Simulation summary

With DFT-PBEsol, we obtain for Ti3NbCo8 (R3m) (+1.5% biaxial strain in the (11-20) plane) an E(ε) − E(0) of 6.658 meV/atom and a direction-averaged in-plane stress σ_ip (positive for tension) of 6.470 GPa.
Experiment gives CuI (F-43m) a band gap of 3.06 eV (sphalerite, 298 K). Calculations on marshite (CuI) with DFT-HSE06 yield a theoretical electronic band gap of 2.69 eV.